First-principles data

| compound | space group | theory | result |
|---|---|---|---|
| Sc₆YN₇ | R3̄m | PET-OMAD-S (machine-learned potential) | shear modulus (Hill average) 157.3 GPa; Young's modulus (Hill average) 372.1 GPa; elastic constant C11 402.8 GPa; elastic constant C12 92.97 GPa; elastic constant C13 88.93 GPa; elastic constant C33 412.2 GPa |
| Pb₃Si₅ | Cm | PET-MAD-S 1.6 (machine-learned potential) | shear modulus (Hill average) 15.72 GPa; Young's modulus (Hill average) 42.63 GPa; Poisson's ratio (Hill average) 0.356; longitudinal speed of sound in a polycrystal 3.392 km/s; transverse speed of sound in a polycrystal 1.603 km/s; elastic Debye temperature 181.6 K |
| Ge₉Si | I4̄m2 | DFT-PBEsol | shear modulus (Hill average) 44.73 GPa; Young's modulus (Hill average) 108.8 GPa; elastic constant C11 128.4 GPa; elastic constant C12 22.63 GPa; elastic constant C13 41.42 GPa |
| BaTaO₃ | Pm3̄m | DFT-r2SCAN | shear modulus (Hill average) 100.9 GPa; Young's modulus (Hill average) 258.3 GPa; elastic constant C11 375.3 GPa; elastic constant C12 105.8 GPa; elastic constant C44 83.03 GPa; Poisson's ratio (Hill average) 0.280 |